First-principles data

Formula	Symmetry	Functional	Result
Ba₂TeO₅	C2	r2SCAN meta-GGA	volume 20.4 Å³/atom
ZnMn₃O₇	R3̄	r²SCAN+U shifted to the HSE06 gap	refractive index at long wavelengths 2.36; electronic permittivity 5.55; refractive index at 589 nm 2.48; birefringence at long wavelengths 0.319; birefringence at 589 nm 0.369; Abbe number 14
Sr₃Pd₆In₂	Im3̄m	r2SCAN meta-GGA	nearest neighbours (Pd–In) 2.72 Å; nearest neighbours (Sr–Pd) 3.10 Å
MnAl₂H₅	I4mm	r2SCAN meta-GGA	nearest neighbours (Mn–H) 1.53 Å; nearest neighbours (Al–H) 2.08 Å